Computed values

Crystal, Symmetry, System, Theory, Remark, γ_surf [J/m^2]
Sr2ZnHfO5, Ima2, (110) surface, DFT (r2SCAN), -, 1.2
chalcopyrite BeGeAs2, -, (213) surface plane, DFT (r2SCAN), may be polar, 1.1
K3Nb3O6(BO3)2, Pmc21, (100) surface plane, DFT (r2SCAN), -, 1.1
CaAg5Al7, Imm2, (101) surface plane, DFT (r2SCAN), -, 0.9
Nb3Ir2SnO, Fd-3m, (100) surface plane, DFT (r2SCAN), -, 1.9
Sr2SeF2, P-3m1, (01-12) surface plane, DFT (r2SCAN), -, 0.5
W2AlGeSi2, Aem2, (010) surface, DFT (r2SCAN), -, 2.2
NaCa4GaAs2Te3, P21/c, (101) surface plane, r2SCAN+rVV10, -, 0.6
PtTl, P6/mmm, (10-12) surface plane, DFT (r2SCAN), -, 0.7
V6TcRu, I4/mmm, (101) surface plane, DFT (r2SCAN), -, 3.4
ZnZrSn5O13, C2/m, (100) surface plane, DFT (r2SCAN), -, 1.1
Ag3O, P-31m, (2-1-11) surface, DFT (r2SCAN), -, 0.9
Mg3MnNi5, P-3m1, (0001) surface plane, DFT (r2SCAN), -, 1.6
Ni7Pt4Te, P4/mmm, (001) surface plane, DFT (r2SCAN), -, 1.0
Rb2MgZn2Si2H10, C2/c, (31-1) surface plane, DFT (r2SCAN), -, 0.3
NiAl2SiO6, R3, (2-1-16) surface plane, r2SCAN+U, -, 1.8